Simulation summary

[DFT-HSE06] vacancy of Pd in free-standing monolayer PdS2 (pentagonal) (remark: the spin is unsure; may be a broken-symmetry spin state; such sites, shapes and spins missed their lab check): N_↑ − N_↓ (q = +1) = 1 μ_B, N_↑ − N_↓ (q = 0) = 0.0 μ_B
[DFT-HSE06] C on Cl's site in free-standing monolayer BiOCl (remark: the same atoms are lower as another defect; such sites, shapes and spins missed their lab check): N_↑ − N_↓ (q = 0) = 1 μ_B, nearest-neighbor C–O distance in charge state 0 = 1.33 Å, atomic charge of C by Bader partitioning, total charge 0 = -0.09 e, N_↑ − N_↓ (q = -1) = 2 μ_B, nearest-neighbor C–Bi distance in charge state -1 = 2.37 Å, atomic charge of C by Bader partitioning, total charge -1 = -0.89 e
[DFT-HSE06] an adatom of Al on free-standing monolayer 1T-ZrSe2 (remark: a carrier spreads over the cell; such sites, shapes and spins missed their lab check): N_↑ − N_↓ (q = 0) = 1 μ_B, nearest-neighbor Al–Se distance in charge state 0 = 2.70 Å, Δz of Al above the outermost atomic plane (q = 0) = 1.64 Å, atomic charge of Al by Bader partitioning, total charge 0 = 0.95 e
[DFT-HSE06] Au substituting for S in free-standing monolayer 1T-HfS2 (remark: such sites, shapes and spins missed their lab check): N_↑ − N_↓ (q = +1) = 0.0 μ_B, nearest-neighbor Au–Hf distance in charge state +1 = 2.85 Å, atomic charge of Au by Bader partitioning, total charge +1 = -0.57 e
[DFT-HSE06] C dangling bond back-bonded to three Si atoms near the Al2O3/4H-SiC(0001) interface, 1.0 Å into the 4H-SiC from interface 2, the C face, (000-1), of 4H-SiC against Al2O3 (remark: one site in one model): net spin magnetic moment in charge state +1 = 0.00 μ_B, nearest-neighbour distance of the C atom (C–Si), q = +1 = 1.855 Å, Q(C) from IAO analysis, charge state +1 = -0.60 e
[DFT-HSE06] interstitial H near the interface of amorphous HfO2 on amorphous SiO2, 0.4 Å into the amorphous SiO2 from interface 2, bonded to 1 O at charge +1, bonded to 1 Si at charge -1 (remark: one site in one model; its depth differs with its charge): net spin magnetic moment in charge state -1 = 0.00 μ_B, nearest-neighbour distance of the H atom (H–Si), q = -1 = 1.451 Å, Q(H) from IAO analysis, charge state -1 = -0.18 e
[DFT-HSE06] O vacancy with added 2 H near the interface of SiO2 on the polar faces of 4H-SiC, 0.9 Å into the amorphous SiO2 from interface 1, the Si face, (0001), of 4H-SiC against SiO2 (remark: one site in one model): net spin magnetic moment in charge state +1 = 1 μ_B, maximum Hirshfeld spin moment on a single atom (Si), charge state +1 = 0.47 μ_B
[DFT-HSE06] Au substituting for Pt in free-standing monolayer 1T-PtSe2 (remark: such sites, shapes and spins missed their lab check): N_↑ − N_↓ (q = -1) = 0.0 μ_B, nearest-neighbor Au–Se distance in charge state -1 = 2.48 Å, atomic charge of Au by Bader partitioning, total charge -1 = 0.19 e
[r2SCAN+rVV10] one Xe atom on free-standing monolayer h-BN with a six-atom hole (one ring) whose 6 rim atoms each carry one H, in its physisorption well: net magnetic moment = 0.00 μ_B
[DFT-HSE06] C_Se defect in a free-standing GaSe monolayer (remark: such sites, shapes and spins missed their lab check): N_↑ − N_↓ (q = -2) = 0.0 μ_B, nearest-neighbor C–Ga distance in charge state -2 = 1.93 Å, atomic charge of C by Bader partitioning, total charge -2 = -1.44 e
[HSE06-D3(BJ) on r2SCAN+rVV10 geometries] one molecule of O2 on a pristine free-standing double layer of hexagonal SiO2, in its well within the opening: net magnetic moment = 2 μ_B, calculated gap between the highest occupied and lowest unoccupied states at Γ for a sheet supercell of 84 atoms = 4.27 eV
[DFT-HSE06] coplanar F_S–V_S defect pair in 2D 2H-MoS2 (free-standing monolayer) (remark: the spin is unsure; such sites, shapes and spins missed their lab check): N_↑ − N_↓ (q = -1) = 2 μ_B
[DFT-HSE06] interstitial H near the interface of HfO2 on In-terminated InP(001), 1.5 Å into the InP from interface 2, the lower cation-terminated (001) face of InP against HfO2, bonded to 1 P at charge +1, bonded to 1 P at charge -1 (remark: one site in one model): net spin magnetic moment in charge state +1 = 0.00 μ_B, nearest-neighbour distance of the H atom (H–P), q = +1 = 1.406 Å, Q(H) from IAO analysis, charge state +1 = 0.01 e
[DFT-HSE06] an O vacancy near the interface of amorphous HfO2 on amorphous InGaZn4O7, 6.6 Å into the amorphous InGaZn4O7 from interface 2, at a site bonded to 1 Ga + 1 In + 2 Zn (remark: one site in one model): net spin magnetic moment in charge state +1 = 1 μ_B, minimum Ga-Zn distance across the vacancy (q = +1) = 3.37 Å, maximum Hirshfeld spin moment on a single atom (Ga), charge state +1 = 0.40 μ_B
[DFT-r2SCAN] interstitial Mg in Si-rich a-SiN:H (13 at.% H), charge 0, mean over cells' lowest sites (remark: the glass is a bond-switching model): total spin magnetic moment = 0 μ_B
[DFT-HSE06] O vacancy–NH complex near the amorphous SiO2/amorphous InGaZnO4 interface (model 2), 3.2 Å into the amorphous InGaZnO4 from interface 1 (remark: one site in one model; the passivant doesn't stay bonded at the defect): net spin magnetic moment in charge state +1 = 1 μ_B, maximum Hirshfeld spin moment on a single atom (N), charge state +1 = 0.78 μ_B